Computed values

MACE-MPA-0 (machine-learned potential) gives Ti2Au3 [P4/nmm] a bulk modulus B0 of 160 GPa.
DFT-PBEsol predicts that IrRu5Ti2 [Amm2] has a bulk modulus B0 of 281 GPa.